Computed values

Calculations on the reaction Na-O + H2 → Na-H + H-O of one molecule with one Na-O bond in a-Na₂Si₂O₅ (single typical site, bond length 2.23 Å, first shell of target Na: 5 O, of leaving O: 1 Si and 3 Na, angles to the bond at O: 97°, 97°, 134°) with transition-state theory on r2SCAN+rVV10 (remark: not checked against measurements; a learned potential made the glass; other bonds change too; the search is unsure in glasses with a metal; the attacked bond doesn't fully break; no tunnelling or back reaction) yield a log10 of the rate constant in s⁻¹ from the pre-reaction complex at 400 °C of -2.3, a log10 of the number of reactions per bond per second at 400 °C when equilibrated with the gas at 1 bar of -7.4, a log10 of the rate constant in s⁻¹ from the pre-reaction complex at 900 °C of 3.9 and a log10 of the number of reactions per bond per second at 900 °C when equilibrated with the gas at 1 bar of -1.3.
With r2SCAN+rVV10, we obtain for Si3≡C• adatom over a second-layer C near the polar-face SiO₂/4H-SiC interface (0.5 Å into the amorphous SiO2 from interface 1, the Si face, (0001), of 4H-SiC against SiO2, total charge 0, reaction: among the atoms of C• + H2O, a step that breaks Si-C and O-H and forms C-H) (remark: one path at one site in one model; the start is hardly a minimum; not checked against measurements) an energy change from the isolated neutral dangling bond and gaseous H₂O to the initial state of -0.29 eV.
Calculations on an isolated Mg adatom at the B-type step (triangular microfacet) on Au(111) with transition-state theory on RPBE with r2SCAN+rVV10's prefactor (remark: the same calculation in r2SCAN+rVV10 missed its lab check on barriers; only a scale, as the barrier is under 3 kT) yield a single-path hop rate of a step-attached adatom along the step foot at 400 °C of 1.5e+11 s⁻¹.
With DFT (r2SCAN), we obtain for a Ga atom (bonded to 4 O; to 5 O without the defect; 2.38 Å from the defect) at an O vacancy (charge 0; the missing O was bonded to 2 Ga and 1 Zn; nearest metals Zn at 1.5 Å, Ga at 1.9 Å, Ga at 2.4 Å, Ga at 2.9 Å and Zn at 3.2 Å) in a-GaZnO (Ga:Zn = 1:2) (remark: not checked against measurements; a learned potential made the glass; includes a lasting rearrangement of the glass; with the core hole its sign may differ) an initial-state Ga 1s core-level binding energy shift relative to the Ga average in the defect-free film of 0.66 eV and an initial-state Ga 1s core-level shift (CLS) from the same atom's binding energy in the pristine structure of 0.55 eV.
Calculations on the Li_Ga–V_O pair in beta-Ga₂O₃ (C2/m) (charge +1, spin 1/2, on the Ga site with 4 O at a mean 1.84 Å and the O site with 3 Ga at a mean 1.91 Å, about C1 symmetry, nucleus: Ga with 4 O at 1.83 to 1.89 Å, 1.89 Å from the atom with the most spin) with hybrid DFT (HSE06) (remark: the sign means little, as η is near 1) yield an e²qQ/h for ⁶⁹Ga of -24.0 MHz and an asymmetry parameter η of 0.98.
Calculations on the band of the Si-H stretch of SiH bonded to three Si (2 modes per cell) beside the reacting site before the step Si2H6(g) → SiH3* + SiH3* (at two bonded surface atoms (bare Ge and bare Ge)) on otherwise H-terminated Si(110) (1.3 nm² per periodic cell) with r2SCAN+rVV10 (remark: not checked against measurements) yield an out-of-plane IR intensity per cell of 21 km/mol.
With r2SCAN+rVV10, we obtain for an antiparallel bilayer of CdI2-type ZnBr2 on SnS2 with its upper layer shifted 5/12 of the cell's long diagonal from AbC CbA stacking (AbC AcB at 1/3, sites lettered bottom first, anions capitalized, common strained lattice) (remark: not checked against measurements) a total energy minus that of the AbC AcB-stacked structure of 7.36 meV per unit cell, a van der Waals gap (distance between facing atomic planes) of 3.263 angstrom and an electrostatic potential step Δφ across the slab (vacuum above minus below) of 89.1 mV.
Calculations on V,N-codoped t-ZrO₂ (P42/nmc) with 3.12% V on the cation sublattice and 1.56% N on the anion sublattice (fully relaxed, single Zr₃₁VO₆₃N SQS) with DFT (LDA) (remark: the same calculation in r2SCAN+rVV10 missed its lab check) yield a mean strain-clamped static permittivity, electronic plus ionic of 37.4, a smallest principal value of ε_r^S (static) of 22.2, an intermediate principal static dielectric constant at constant strain of 44.6 and a maximum principal value of the clamped static dielectric tensor (constant strain) of 45.5.
With detailed balance with unit sticking on rev-vdW-DF2, we obtain for AlH2(iPr-amd) adsorbed on Al-terminated θ-CuAl2(001) (iPr-amd: N,N'-diisopropylacetamidinate) (remark: this method missed its lab check on binding energies) a log10 k_des(200 °C) in s⁻¹ of 1.8.
With r2SCAN+rVV10, we obtain for one H2O molecule in a-MgAl₂O₄ (most stable site in a single supercell, center 2.03 Å from the nearest unperturbed host atom, shortest guest–host distance d(H–O) = 1.47 Å, static) (remark: a learned potential made the glass; bonds of the glass change; for the intact gas, which may also react with the glass) a sum of the net Bader charges of the molecule's atoms of -0.11 e, a longest molecular bond length of 1.012 angstrom, a maximum atomic displacement of the glass of 0.59 angstrom and a distortion energy of the glass matrix of 0.74 eV.
With LAK on r2SCAN geometries, we obtain for an O atom (bonded to 2 In and 1 Ga; 3.82 Å from the defect) at interstitial H (charge -1; as a hydroxyl; nearest metals In at 2.7 Å, In at 2.9 Å, Ga at 3.1 Å, Ga at 3.2 Å and In at 3.2 Å) in amorphous phase of In-Ga-Zn-O with 1:2:1 cation stoichiometry (remark: such values missed their lab check; a learned potential made the glass; metals trap two of the electrons, and in HSE06 such forms are almost never as stable as charge +1; includes a lasting rearrangement of the glass) a C_Q (e²qQ/h) of ¹⁷O of 3.37 MHz.
Calculations on bond scission in SiH₃Cl* yielding SiH₃* + Cl* on Si-terminated NiSi₂(111) after adsorption of an additional 15.6 Si atoms nm⁻² (slab cell with a surface area of 1.15 nm²) with RPBE//rev-vdW-DF2 (remark: the reactant is unbound in this method, so this means little) yield a forward barrier E_a,fwd, referenced to the adsorbed reactant of 0.94 eV.
With harmonic transition-state theory on rev-vdW-DF2, we obtain for the elementary step RuCl₂(CO)₃(ads) → RuCl(CO)₃(ads) + Cl(ads) on CsCl-structured RuSi(110) terminated by both Ru and Si, at Ru precoverage of 16.5 nm⁻² (slab cell with a surface area of 0.97 nm²) (remark: this method missed its lab check on clean surfaces' barriers; the program warned about an electronic state; no saddle, as the path falls straight to the products; may be too fast, as any rise to the separated fragments isn't counted; further bonds break past the saddle) a log10 γ at 300 °C, γ = reaction probability per gas-surface collision of 0.0.
With LAK on r2SCAN geometries, we obtain for a Ga atom (bonded to 4 O; 3.59 Å from the defect) at interstitial H (charge -1; as a hydroxyl; nearest metals Ga at 2.4 Å, In at 2.8 Å, Ga at 2.9 Å, Ga at 3.1 Å and Ga at 3.4 Å) in a-InGaO (In:Ga = 1:2) (remark: such values missed their lab check; a learned potential made the glass; metals trap two of the electrons, and in HSE06 such forms are almost never as stable as charge +1) a ⁷¹Ga quadrupole coupling constant (C_Q) of 26.6 MHz.
Calculations on the reaction SiH4 → SiH3* + H* (dissociative adsorption) on clean Pt(111) (in-plane supercell area 1.07 nm²) with rev-vdW-DF2//r2SCAN+rVV10 (remark: not checked against measurements; its electronic state is in doubt) yield a reaction energy ΔE, separated reactants → product, at the most favorable site found of -1.66 eV.
With DFT (r2SCAN), we obtain for cleavage through a sheet of Be on Mo sites in the (100) plane of Mo (Im3̄m) (Be coverage 2.52 atoms nm⁻² or 1 per 4 primitive 1×1 cells, no net cell charge, cleavage through a 1.58 Å interlayer gap) (remark: r2SCAN probably overstates the clean faces' magnetism) a tensile stress across the cleavage plane when rigidly opened by 0.25 Å of 28.7 GPa, a tensile stress across the cleavage plane when rigidly opened by 0.45 Å of 38.5 GPa, a tensile stress across the cleavage plane when rigidly opened by 0.65 Å of 40.7 GPa, a tensile stress across the cleavage plane when rigidly opened by 0.9 Å of 37.6 GPa, a tensile stress across the cleavage plane when rigidly opened by 1.4 Å of 25.7 GPa and a tensile stress across the cleavage plane when rigidly opened by 2.2 Å of 11.1 GPa.
With hybrid DFT (HSE06), we obtain for Zr_Ga in GaP (charge -1, spin 1, about Td symmetry, nucleus: Zr with 4 P at 2.51 to 2.52 Å, part of the defect and with the most spin) (remark: hardly checked against measurements for such a metal; the orbital term is left out, and may be large; the isotropic part lacks core polarization) a Zr-91 spin-dipolar hyperfine constant A_dip (A∥ = A_iso + 2A_dip) of 0.00 MHz.
With RPBE//rev-vdW-DF2, we obtain for the reaction Ru(dmbd)(CO)3* + O* → Ru(CH3C(CH2)C(CH2)CH2)(CO)3* + OH* on Ru(10-15) (dmbd: 2,3-dimethylbutadiene) an E_TS − E_IS, with the reactants adsorbed separately as the initial state of 1.90 eV.
With hybrid DFT (HSE06), we obtain for S_O in monoclinic ZrO₂ (P2₁/c) (charge +1, spin 1/2, on the O site with 3 Zr at a mean 2.09 Å, about C1 symmetry, nucleus: O with 4 Zr at 2.18 to 2.28 Å, 2.86 Å from the atom with the most spin) (remark: this charge is never the stable one) a smallest-magnitude principal value of the ¹⁷O hyperfine tensor of -9.85 MHz, a ¹⁷O principal hyperfine coupling constant (middle by magnitude) of -9.90 MHz, a ¹⁷O A-tensor eigenvalue of largest magnitude of -31.3 MHz and a core spin-polarisation contribution to A_iso(¹⁷O) of 5.84 MHz.
With DFT (r2SCAN), we obtain for a Ga atom (with a share of the trapped electrons; neighbours O at 1.87, 1.93 and 1.93 Å; nearest metal Zn at 2.58 Å; 1.62 Å from the defect) at an O vacancy (charge 0; the missing O was bonded to 1 Ga and 2 Zn; nearest metals Zn at 1.6 Å, Ga at 1.6 Å, Zn at 2.1 Å, Zn at 3.3 Å and Ga at 3.3 Å) in amorphous phase of In-Ga-Zn-O with 1:1:2 cation stoichiometry (remark: not checked against measurements; a learned potential made the glass; includes a lasting rearrangement of the glass; with the core hole its sign may differ) an initial-state Ga 1s core-level binding energy shift relative to the Ga average in the defect-free film of 0.12 eV and an initial-state Ga 1s core-level shift (CLS) from the same atom's binding energy in the pristine structure of 0.23 eV.
Calculations on an N atom (bonded to 2 C and In; accepting an H bond from O; one of 3 alike) of intact adsorbed In(NMe2)3 on hydroxylated α-Al2O3(0001), with 15.3 bridging OH per nm² (coverage 0.73 per nm²) with r2SCAN on r2SCAN+rVV10 geometries yield a net Bader charge of the nitrogen atom in the ground state of -1.23 e, a Bader charge on N in the core-hole state, including the charge of the hole of -1.18 e, a Bader electron gain ΔN of the adsorbate in response to core ionization (overestimates the transferred charge) of 0.15 and an initial-state N 1s CLS range over like atoms (max − min) of 0.20 eV.
With rev-vdW-DF2, we obtain for an ordered monolayer of the alcohol C4H10O (R-OH → RO* + H*, R = butyl, H* on a surface anion) on unmodified GaN (101̄0) surface (coverage 3.04 molecules nm⁻², 1 per surface cell) (remark: this kind of calculation missed its lab check; such tilts were far too large) an off-normal tilt of the molecular chains of 84 degrees.
With transition-state theory on r2SCAN+rVV10 with PBEsol's prefactor, we obtain for the Pd monomer at an A step (square microfacet) on Ti(0001) (remark: this method missed its lab check on barriers; only a scale, as the barrier is under 3 kT) a terrace site-to-site jump frequency per path at 400 °C of 1.5e+11 s⁻¹.
With hybrid DFT (HSE06), we obtain for an N vacancy near the interface of Si₃N₄ on the polar faces of GaN (1.8 Å from the N-face GaN (0001̄) interface (interface 2) into the amorphous Si₃N₄, bonded to 3 Si) (remark: one site in one model) a net magnetic moment (spin only) in charge state +1 of 0.00 Bohr magnetons and a minimum Si–Si distance across the vacancy (q = +1) of 2.54 angstrom.